| formula | functional | remark | result |
|---|---|---|---|
| InAlAs$_2$(001) contacted by Sc$_3$In | DFT-r2SCAN | - | interface energy -1.18 J/m² |
| P42/mnm RuO2(100) on R-3m SrCN2(01-12) | r²SCAN+rVV10 with HSE06 band edges | this method failed a lab check: a barrier's change between two metals on one substrate | electron barrier 3.00 eV; hole barrier 1.40 eV |
| CaMnO$_3$(001) [Pnma]/CaCN$_2$(01$\bar{1}$2) [R$\bar{3}$m] | r²SCAN+rVV10 | - | work of separation 1.27 J/m²; shortest distance across 2.28 Å; interface dipole 0.37 eV |
| F-43m AlSb(110) on C2/c Ta2O5(100) | r²SCAN+rVV10 with HSE06 band edges | - | valence offset (film less substrate) 4.07 eV; conduction offset (film less substrate) 0.93 eV |
| InAsP (P fraction 0.1875)/InAsP (P fraction 0.3125) heterojunction on a (001) InAs$_{0.6875}$P$_{0.3125}$ substrate | HSE06 with spin–orbit coupling | - | electron barrier from the first layer into the second 0.055 eV; hole barrier from the first layer into the second 0.061 eV; calculated first layer's gap 0.489 eV; calculated second layer's gap 0.605 eV |
| ThIr$_5$(0001) [P6/mmm]/Sr$_2$Ge(100) [Pnma] | r²SCAN+rVV10 | this method failed a lab check: work of separation | work of separation 3.48 J/m² |
| TiB2 on ZnO(10-10) | DFT-r2SCAN | - | interface energy 0.87 J/m² |
| P4/nmm ZrSiSe(001) on Fm-3m PbS(100) | r²SCAN+rVV10 | this method failed a lab check: work of separation | work of separation 0.39 J/m² |
| monolayer WSe$_2$ on a Ti(11$\bar{2}$0) electrode | r²SCAN+rVV10 with HSE06 band edges | the sheet didn't stay whole; this method failed a lab check: a barrier's change between two contacts, against spectra | electron barrier 0.669 eV; hole barrier 1.08 eV |
| La(111) on Sc2Si2O7(111) (thortveitite structure) | r²SCAN+rVV10 | - | spacing 1.61 Å |
| Ge$_2$Sb$_2$Te$_5$(0001) [P$\bar{3}$m1] with a SnSe$_2$(0001) [P$\bar{3}$m1] overlayer | r²SCAN+rVV10 with HSE06 band edges | - | valence offset (film less substrate) -1.12 eV; conduction offset (film less substrate) -0.19 eV |
| 4H-SiC channel with an a-Ti$_{0.9}$B$_{0.1}$O$_{1.95}$ dielectric | r²SCAN with hybrid band edges | a learned potential made the glass | hole barrier 1.858 eV |